Ag1 Hf1 Zr2 (P4/mmm), (110) facet, 4.4 Å slab by HSE06 (remark: doubtful: it includes the strain energy of another functional's geometry) → γ_surf 1.60 J m-2
Ga (Cmcm), (110) facet, 7.9 Å slab by LDA (remark: doubtful: it includes the strain energy of another functional's geometry) → γ_surf 0.57 J m-2; vs lab value: Ga (Cmce): mean surface energy 0.767 J/m² (283 to 293 K)
Ac1 Cl1 O1 (P4/nmm), (100) facet, 6.3 Å slab by MACE-MPA-0 (machine-learned potential) → γ_surf 0.71 J m-2
Cs2 Fe1 H6 Na1 (P-3m1), (11-20) facet, 9.2 Å slab by HSE06 (remark: doubtful: it includes the strain energy of another functional's geometry) → γ_surf -0.14 J m-2
Cu11Al (P-62m), (10-10) surface, 11.4 Å film by r2SCAN → γ_surf 1.84 J m-2
Al2 Ba2 Zn1 (Immm), (010) facet, 10.3 Å slab by HSE06 (remark: doubtful: it includes the strain energy of another functional's geometry) → γ_surf 0.72 J m-2
Pd3 Zr1 (I4/mmm), (100) facet, 7.9 Å slab by PBEsol → γ_surf 2.16 J m-2
ordered Rb0.5Li0.5Cl (P4/nmm), (100) facet, 11.8 Å slab by HSE06 → γ_surf 0.18 J m-2